Simulation summary

[DFT-HSE06] InPd2BaGe [P4/nmm, tetragonal], (100) slab, 4.5 Å thick film: density of states within about 0.2 eV of the Fermi level = 0.370 states/eV per atom
[HSEsol] Ga2Rh4La3 [C2/m, monoclinic], (010) slab, 8.4 Å thick film: density of states within about 0.2 eV of the Fermi level = 0.539 states/eV per atom
[DFT-HSE06] Co, (0001) film, about 15 Å thick, with Fe for the outermost Co: density of states within about 0.2 eV of the Fermi level = 0.237 states/eV per atom, spin polarisation near the Fermi level = -13.69 %, largest spin moment on one atom = 3.352 μB
[DFT-r2SCAN] Ni5Sn [Cmmm], (100) surface, 3.7 Å film: density of states within about 0.2 eV of the Fermi level = 1.083 states/eV per atom, spin polarisation near the Fermi level = -55.07 %, largest spin moment on one atom = 0.694 μB
[SOGGA] AuAg3 [C2/m], (010) surface, 8.6 Å film: density of states within about 0.2 eV of the Fermi level = 0.310 states/eV per atom
[vdW-DF3-opt2] AuCa2Sr [P4mm, tetragonal]: density of states within about 0.2 eV of the Fermi level = 0.922 states/eV per atom, mean Fermi velocity = 3.403 10⁵ m/s
[DFT-PBEsol] Zn2ZrSb [I-4m2, tetragonal], (100) slab, 7.9 Å thick film: density of states within about 0.2 eV of the Fermi level = 0.569 states/eV per atom
[DFT-HSE06] Ni3PdPtFe5 [Amm2, orthorhombic], (010) slab, 3.6 Å thick film: density of states within about 0.2 eV of the Fermi level = 0.302 states/eV per atom, largest spin moment on one atom = 3.424 μB